Computed values

r2SCAN+rVV10 predicts that a free-standing (001) film of 6 cation layers cut from monoclinic (P21/c) Hf0.5Zr0.5O2 (Hf and Zr in alternate planes, at +1.5% biaxial strain, bare) (remark: not checked against measurements) has a cation layer 1 effective coordination number (layers numbered from the higher-vacuum-level side) of 4.9, a cation layer 2 effective coordination number (layers numbered from the higher-vacuum-level side) of 6.3, a cation layer 3 effective coordination number (layers numbered from the higher-vacuum-level side) of 6.6, a cation layer 4 effective coordination number (layers numbered from the higher-vacuum-level side) of 6.6, a cation layer 5 effective coordination number (layers numbered from the higher-vacuum-level side) of 6.3 and a cation layer 6 effective coordination number (layers numbered from the higher-vacuum-level side) of 4.9.

r2SCAN+rVV10 gives an isolated slab with 2 metal-atom layers built from bulk P21/c HfO2 in the (-111) orientation (surface loading of 4 H2O for every 44 Å² of each face) (remark: not checked against measurements) a cation layer 1 effective coordination number (layers numbered from the surface, mean of top and bottom) of 6.7.

r2SCAN+rVV10 predicts that a freestanding (10-10)-oriented film of wurtzite ZnO (P63mc, 6 cation layers thick) (2×1 lateral cell, bare surfaces) (remark: not checked against measurements) has a cation layer 1 effective coordination number (layers numbered from the surface, mean of top and bottom) of 3.4, a cation layer 2 effective coordination number (layers numbered from the surface, mean of top and bottom) of 4.0 and a cation layer 3 effective coordination number (layers numbered from the surface, mean of top and bottom) of 4.0.

r2SCAN+rVV10 gives an unsupported (010) thin film of β-phase (C2/m) Ga2O3 with a thickness of 10 cation layers (indexed with a = 12.2 Å, b = 3.0 Å, c = 5.8 Å, coverage of 10 H2O per 69 Å² on each surface) (remark: not checked against measurements) a cation layer 1 effective coordination number (layers numbered from the surface, mean of top and bottom) of 4.9, a cation layer 2 effective coordination number (layers numbered from the surface, mean of top and bottom) of 4.9, a cation layer 3 effective coordination number (layers numbered from the surface, mean of top and bottom) of 4.9, a cation layer 4 effective coordination number (layers numbered from the surface, mean of top and bottom) of 4.9 and a cation layer 5 effective coordination number (layers numbered from the surface, mean of top and bottom) of 4.9.

r2SCAN+rVV10 gives a free-standing (111) film of 5 cation layers cut from polar orthorhombic (Pca21) ZrO2 (polar axis c, with 2 × (F⁻ added on the positive face and O replaced by F on the negative face) per 46 Å² cell) (remark: not checked against measurements) an effective coordination number in cation layer 1, counted from the positively polarized surface of 6.0, an effective coordination number in cation layer 2, counted from the positively polarized surface of 6.7, an effective coordination number in cation layer 3, counted from the positively polarized surface of 6.8, an effective coordination number in cation layer 4, counted from the positively polarized surface of 6.7 and an effective coordination number in cation layer 5, counted from the positively polarized surface of 6.0.

r2SCAN+rVV10 predicts that a free-standing (0001) film of 4 cation layers cut from wurtzite (P63mc) GaN (2×2 cell, with 1 × (N³⁻ added on the positive face and N³⁻ taken off on the negative face) per 35 Å² cell) (remark: not checked against measurements) has an effective coordination number in cation layer 1, counted from the positively polarized surface of 3.7, an effective coordination number in cation layer 2, counted from the positively polarized surface of 3.9, an effective coordination number in cation layer 3, counted from the positively polarized surface of 4.0 and an effective coordination number in cation layer 4, counted from the positively polarized surface of 3.1.

r2SCAN+rVV10 predicts that a free-standing (101)-oriented anatase TiO2 film (I41/amd, 4 cation layers thick) (2×1 cell, with 1 × (O replaced by 2 F) on each face per 39 Å² cell) (remark: not checked against measurements) has a cation layer 1 effective coordination number (layers numbered from the surface, mean of top and bottom) of 5.4 and a cation layer 2 effective coordination number (layers numbered from the surface, mean of top and bottom) of 5.9.